DFT results

ScY2MgN (P4/mmm) by HSE06 => min. optical phonon freq. at Γ (imag. as negative) 115.2 cm^-1
VTaTi2C2 (Cm) by PET-OMat-S (machine-learned potential) (remark: without LO-TO splitting) => ω_max(Γ) 713 cm^-1
BiIn3Sb4O12 (P1) by r²SCAN (remark: doubtful: two programs disagree under PBEsol) => length of lattice vector a 5.544 Å
ordered Hf0.5Zr1.5Au (P4mm) by HSE06 => elastic stiffness c33 173.9 GPa, elastic stiffness c44 76.42 GPa, Poisson's ratio (Voigt–Reuss–Hill average) 0.307, polycrystalline longitudinal sound velocity 4.303 km/s, polycrystalline transverse sound velocity 2.271 km/s, Debye temperature derived from elastic moduli 274.1 K